Simulation summary

## As16 Be8 Mo1 Si3 Sn4 (space group I-4, No. 82)
HSEsol results
atomic volume: 20 Å^3/atom

## Ge2 Ni1 O6 Zn1 (space group C2/c, No. 15)
HSE06 results
atomic volume: 11 Å^3/atom